Calculations on an extra Zn atom in amorphous SiOₓ with x = 1.5 (charge +1, mean over cells' lowest sites) with r2SCAN meta-GGA (remark: this method missed its lab check; the glass is a bond-switching model) yield a shortest interatomic distance from Zn of 2.10 Å.

With DFT (PBEsol), we obtain for Zn on Mo's site at the 1/2⟨111⟩ screw dislocation in Mo (space group Im-3m) (Burgers vector 1/2⟨111⟩, line along ⟨111⟩, one defect per 8.1 Å of line) a dNN(Zn) in the bulk of 2.74 Å and a net charge on the zinc atom from Löwdin population analysis, in the bulk of 1.06 e.